Simulation summary

wurtzite Al0.833Mg0.083Hf0.083N, 180° domain wall, (11-20) wall plane, (11-20) armchair IDB, one 240-site random-alloy cell
functional: HSE06 on r²SCAN+rVV10 geometries
remark: not checked against measurements
E_DW: 255 mJ/m²
average domain wall migration barrier per unit area for a one-step advance of a flat wall: 230 mJ/m²